First-principles data

Formula  Symmetry  Case  Functional  Remark  Result
Al/Ru-terminated RuAl(110) with adsorbed CHC(C)CC  -  -  optB88-vdW//rev-vdW-DF2  the same calculation in rev-vdW-DF2 missed its lab check  formation energy (against CH4(g) and H2(g)) 7.76 eV
CH3CH2I* → C2H5* + I* on Ir(111) precovered with 4.8 I/nm²  -  1.03 nm² cell  harmonic transition-state theory on rev-vdW-DF2  this method missed its lab check on clean surfaces' barriers; further bonds break past the saddle  log10 of the forward rate constant in s⁻¹ (200 °C) 10.4; log10 of the forward rate constant in s⁻¹ (300 °C) 10.7; log10 of the forward rate constant in s⁻¹ (400 °C) 11.0; log10 of the backward rate constant in s⁻¹ (300 °C, per site at unit coverages) 5.6
Ge dangling bond back-bonded to two Ge and one O near the SiO2/Ge(001) interface  -  0.6 Å into the Ge from interface 1, total charge +1, reaction: Ge-H → bare Ge + H in a nearby bond  HISS + transition-state theory with a kT/h prefactor  one path at one site in one model; a carrier stays in the bands, so the reacting atoms have another charge; not checked against measurements  log10 of the zero-point-corrected forward rate per second (at 125 °C) -13.3; log10 of the zero-point-corrected forward rate per second (at 400 °C) -2.4; log10 of the zero-point-corrected reverse rate per second (at 125 °C) 5.7; log10 of the zero-point-corrected reverse rate per second (at 400 °C) 8.9
lone Bi ad-atom on Rh(111)  -  -  RPBE  the same calculation in r2SCAN+rVV10 missed its lab check on barriers  hopping diffusion barrier in the easiest direction 0.158 eV
amorphous multicomponent oxide with In, Ga and Zn cations in a mole ratio of 1:4:1  -  O atom (bonded to 1 In and 2 Ga; 2.43 Å from the defect) at an O vacancy holding two H (charge +2; as one H on metal and a hydroxyl; the missing O was bonded to 2 Ga and 1 Zn; nearest metals Ga at 1.9 Å, Ga at 2.2 Å, Zn at 2.6 Å, Ga at 3.0 Å and Ga at 3.6 Å)  r2SCAN meta-GGA  such values missed their lab check; a learned potential made the glass  quadrupole coupling C_Q of ¹⁷O 4.90 MHz; field-gradient asymmetry η 0.73
bare amorphous Al2O3  -  surface O atom (bonded to 2 Al, and to Si of the adsorbate; 0.2 Å above the adsorbate-free surface's top heavy atom) beside reacted SiMe3(NMe2) (split into C4H12NSi (on Al and O) and CH3 (on Al)), coverage 0.90 per nm²  r²SCAN+rVV10  one small patch, and a learned potential made the glass; other products may be lower  shortest bond length O-Al 1.82 Å; longest bond length O-Al 2.05 Å; bond length O-Si (to the adsorbate) 1.65 Å
beta-silicon nitride  P6_3/m  Tc_Si, net spin 2 μB at charge -3 and 3 μB at charge -4, in a metastable form at charge -3  r2SCAN meta-GGA  one charge is never the lowest (negative U); an unsure charge correction; this method missed its lab check  transition level above valence band (-3/-4) 3.23 eV; transition level below conduction band (-3/-4) 1.75 eV
gas-phase oxidative addition Mo(EtCp)2 + NH3 → MoH(EtCp)2(NH2)  -  -  transition-state theory with Eckart tunneling on PBE0-D3(BJ)//ωB97X-D3(BJ)  the same calculation in ωB97M-V missed its lab check on rates; needs a change of spin, so may be far slower; another path, which needs no crossing of spins, may set the rate; may be far slower at low pressure  log10 of the rate constant in cm³ molecule⁻¹ s⁻¹ (100 °C, singlet path, high-pressure limit) -24.1; log10 of the rate constant in cm³ molecule⁻¹ s⁻¹ (200 °C, singlet path, high-pressure limit) -22.2; log10 of the rate constant in cm³ molecule⁻¹ s⁻¹ (300 °C, singlet path, high-pressure limit) -20.9; log10 of the rate constant in cm³ molecule⁻¹ s⁻¹ (400 °C, singlet path, high-pressure limit) -19.9
H-decorated B_Si near the (001) Si–HfO2 interface  -  0.0 Å into the amorphous HfO2 from interface 1, the upper (001) face of Si against HfO2  HSE06 hybrid DFT  one site in one model; the passivant doesn't stay bonded at the defect  net spin moment (charge state +2) 0.00 μB
(2×2)-O_hcp/Ru(0001) at θ_O = 0.25  -  C atom (bonded to 3 C and Ru; one of 3 alike) of intact adsorbed (2,4-dimethylpentadienyl)(ethylcyclopentadienyl)ruthenium, coverage 0.99 per nm²  RPBE ΔSCF on r²SCAN+rVV10 geometries  not checked against measurements  core-level C 1s binding-energy shift (relative to C bonded to 3 C and Ru in gaseous Ru(EtCp)(dmpd), a mean over 3 such atoms, after adding the adsorbate-free surface's work function) 0.21 eV
rearranged amorphous SiO2 with F  -  one impact of a neutral 25 eV Xe atom, incident along the normal, on a line that passes 0.56 Å from F 1.4 Å below the top and 0.92 Å from Si 2.3 Å below the top, slab at 0 K  r²SCAN molecular dynamics  one trajectory, not a mean; a learned potential made the glass  closest approach of the projectile to any F atom 2.05 Å; closest approach of the projectile to any O atom 2.45 Å; closest approach of the projectile to any Si atom 2.12 Å
an O vacancy near the interface of Al2O3 on In0.5Ga0.5As(110)  -  3.3 Å into the amorphous Al2O3 from interface 2, the lower (110) face of In0.5Ga0.5As against Al2O3, at a site bonded to 3 Al, Fermi level at the VBM of In0.5Ga0.5As, against O2 molecules  HSE06 hybrid DFT  one site in one model; not checked against measurements  formation energy (charge 0) 6.34 eV